{"formula": "Pt-In-Al compound Pt3In5Al", "sg": "P3m1", "case": "neutral In-site vacancy (VIn) (site 2 of 5), 36-atom cell", "xc": "PBEsol", "maximum host-atom displacement Δr_max [Å]": 0.181}
{"formula": "gallium aluminum antimonide GaAl5Sb6", "sg": "P3m1", "case": "neutral native Sb interstitial (Sb_{i}), 36-atom cell", "xc": "r²SCAN", "maximum host-atom displacement Δr_max [Å]": 1.429}
{"formula": "SnSi5Ge5C", "sg": "Pm", "case": "neutral native Ge interstitial (Ge_{i}), 24-atom cell", "xc": "PBEsol", "maximum host-atom displacement Δr_max [Å]": 0.788}
{"formula": "ordered Zr0.5Ti0.5H2", "sg": "C2/m", "case": "neutral O at an interstitial site (O_{i}), 24-atom cell", "xc": "r²SCAN", "maximum host-atom displacement Δr_max [Å]": 2.270}
{"formula": "ordered In1.5Al0.5O3", "sg": "R3", "case": "neutral native Al interstitial (Al_{i}), 40-atom cell", "xc": "PBE", "maximum host-atom displacement Δr_max [Å]": 0.696}
{"formula": "CSi3", "sg": "P3m1", "case": "neutral C-on-Si antisite (next to 1 C), 36-atom cell", "xc": "PBEsol", "maximum host-atom displacement Δr_max [Å]": 0.359}
{"formula": "rock-salt ScC", "sg": "Fm-3m", "case": "neutral H interstitial, 54-atom cell", "xc": "r²SCAN", "maximum host-atom displacement Δr_max [Å]": 0.068}
{"formula": "ordered Hf0.75Zr0.25O2", "sg": "Pmm2", "case": "neutral Li at an interstitial site (Li_{i}), 24-atom cell", "xc": "PBEsol", "maximum host-atom displacement Δr_max [Å]": 0.205}
{"formula": "Ni-Al compound NiAl4", "sg": "R-3m", "case": "neutral native Al interstitial (Al_{i}), 35-atom cell", "xc": "PBE", "maximum host-atom displacement Δr_max [Å]": 2.447}
{"formula": "silver copper gallium selenide AgCuGa2Se4", "sg": "I-4", "case": "neutral O at an interstitial site (O_{i}), 32-atom cell", "xc": "PBEsol", "maximum host-atom displacement Δr_max [Å]": 0.553}
{"formula": "molybdenum phosphide", "sg": "Amm2", "case": "neutral native Mo interstitial (Mo_{i}), under +2% of biaxial strain in the (10-10) plane, 32-atom cell", "xc": "PBE", "maximum host-atom displacement Δr_max [Å]": 0.626}
{"formula": "yttrium scandium tantalum oxide YScTa2O8", "sg": "P2", "case": "neutral Li at an interstitial site (Li_{i}), 24-atom cell", "xc": "r²SCAN", "maximum host-atom displacement Δr_max [Å]": 0.117}
{"formula": "Ca2Rb2AsSb", "sg": "P4mm", "case": "neutral native Rb interstitial (Rb_{i}), under +1.5% of biaxial strain in the (001) plane, 24-atom cell", "xc": "PBEsol", "maximum host-atom displacement Δr_max [Å]": 0.656}
{"formula": "BaTe2", "sg": "I4/mcm", "case": "neutral Te vacancy, 24-atom cell", "xc": "PBEsol", "maximum host-atom displacement Δr_max [Å]": 1.343}
{"formula": "ordered In0.8Ga0.2P", "sg": "Cm", "case": "neutral native In interstitial (In_{i}), 30-atom cell", "xc": "r²SCAN", "maximum host-atom displacement Δr_max [Å]": 1.205}
{"formula": "Zn3SeTe2", "sg": "P3m1", "case": "neutral native Se interstitial (Se_{i}), 24-atom cell", "xc": "r²SCAN", "maximum host-atom displacement Δr_max [Å]": 1.362}